Calculated properties

A Nb(Hf)-Fᵢ pair in monoclinic hafnium(IV) oxide in P2₁/c (charge 0) was studied in r²SCAN (remark: such values missed their lab check, which had only other elements), where its ΔE_B(Hf 4f) w.r.t. perfect bulk (initial-state approx., 1 atom, 2.2 Å from defect center) equals 0.29 eV, its ΔE_B(Hf 4f) w.r.t. perfect bulk (initial-state approx., 1 atom, 2.6 Å from defect center) equals 0.17 eV and its ΔE_B(Hf 4f) w.r.t. perfect bulk (initial-state approx., 1 atom, 2.9 Å from defect center) equals 0.31 eV.